crystal; symmetry; method; main component Vzz of the EFG tensor at Mn [×10²¹ V/m²]; EFG asymmetry (Mn); magnitude of the Mn quadrupole coupling constant [MHz]; highest NQR transition frequency for Mn [MHz]
Ba3MnPu2O9; P321; r2SCAN+U; 0.20; 0.00; 1.62; 0.486